DFT results

Compound; Space group; System; Functional; Remark; Result; observed
lead(II,IV) oxide; Pbam, #55; -1.5% biaxial strain in the (100) plane; GGA-PBEsol; -; εs 26.0; unstrained Pb3O4 (P42/mbc): static permittivity = 17.8 (at 400 MHz)
Hf8Rh2AgAu; I4/mmm, #139; -; GGA-PBEsol; -; "electronic density of states near the Fermi level (within about 0.4 eV) 0.614 states/eV per atom; Voigt–Reuss–Hill shear modulus 62.25 GPa; E_Hill 163.6 GPa; largest normal-mode wavenumber at the simulation cell's Brillouin-zone center 175.7 cm-1; alloy formation enthalpy from the P4/mmm parent compounds Hf4RhAu and Hf4RhAg -1.457 meV per atom; Poisson's ratio (Hill) 0.314"; -
BaSr3O4; P63/mmc; -; r2SCAN meta-GGA; -; formation energy -2.86 eV atom⁻¹; -
BiSbS2O2; Cmcm, #63; -; r2SCAN meta-GGA; doubtful: the cell and its end members may not have kept one structure; alloy formation enthalpy from the I4/mmm parent compounds BiSO and SbSO -18.27 meV per atom; -